Calculated properties

r²SCAN gives Ga₃Zn₄PdSr₂ (P4̄m2) a wavelength at the reflectance minimum of 610 nm and a reflectance at the local minimum of the reflection spectrum of 60 %.

r²SCAN gives SrNbO3 (Cmcm) a wavelength at the reflectance minimum of 440 nm and a reflectance at the local minimum of the reflection spectrum of 12 %.

r²SCAN predicts that ZrSc₃O (P4/mmm) has a wavelength at the reflectance minimum of 510 nm and a reflectance at the local minimum of the reflection spectrum of 42 %.

r²SCAN predicts that Pt2InSn (Pmmn) has a wavelength at the reflectance minimum of 480 nm and a reflectance at the local minimum of the reflection spectrum of 43 %.

r²SCAN gives CaNiIrGe2 (I-4m2) a wavelength at the reflectance minimum of 490 nm and a reflectance at the local minimum of the reflection spectrum of 35 %.

r²SCAN gives AuPtHf₆ (Pm3̄) a wavelength at the reflectance minimum of 410 nm and a reflectance at the local minimum of the reflection spectrum of 50 %.

r2SCAN+rVV10 gives BaIn2Bi (Cmcm) a wavelength at the reflectance minimum of 630 nm and a reflectance at the local minimum of the reflection spectrum of 45 %.

r²SCAN predicts that PtAuIn4 (P4/mmm) has a wavelength at the reflectance minimum of 550 nm and a reflectance at the local minimum of the reflection spectrum of 48 %.

r²SCAN predicts that Co₂CaSiP (I4mm) has a wavelength at the reflectance minimum of 460 nm and a reflectance at the local minimum of the reflection spectrum of 36 %.

r²SCAN predicts that IrLaPO (P4/nmm) has a wavelength at the reflectance minimum of 620 nm and a reflectance at the local minimum of the reflection spectrum of 29 %.

r²SCAN gives Ba2SrMg (P4/mmm) a wavelength at the reflectance minimum of 510 nm and a reflectance at the local minimum of the reflection spectrum of 43 %.

r2SCAN+rVV10 predicts that AuAg₃Sr₂Sb₄ (P4̄m2) has a wavelength at the reflectance minimum of 640 nm and a reflectance at the local minimum of the reflection spectrum of 36 %.